Computed values

the gas-phase reaction WF6 + cyclo[CH2SiH2CH2SiH2] → W(CH2SiH2CH2SiH2F)F5, second reactant: a molecular model of a carbosilane ring of two Si; surface modeled: a low-k organosilicate by ωB97X-D3(BJ) => W–F distance in the product (broken bond) 4.46 angstrom, residual W···F Mayer bond order in the product after cleavage of that bond 0.00, W-C distance in the product (new bond) 2.08 angstrom, Mayer bond order of the product's new tungsten–carbon bond 1.10, Si-F distance in the product (new bond) 1.61 angstrom, Mayer bond order of the product's new silicon–fluorine bond 1.03
clean Au(111) single-crystal surface, ordered monolayer of the alkyne C10H18 (R-C≡CH → RCC* + ½ H2, R = octyl), 2-molecule cell, 5.49 molecules/nm² by BEEF-vdW on rev-vdW-DF2 geometries (remark: not checked against measurements; without the herringbone reconstruction) => energy change per molecule on reaction of the gas with the uncoated surface (negative if energy is released) 0.20 eV, bare-substrate work function 5.37 eV